In experiments on ZnP2 (P21/c), the density is 3.55 g/cm³ (β, monoclinic). We ran DFT-r2SCAN on beta-zinc diphosphide and found that its mass per unit volume is 3.59 g/cm^3, its energy above the lowest-energy combination of other phases is -121 meV/atom and its cohesive energy of the solid is 3.08 eV per atom.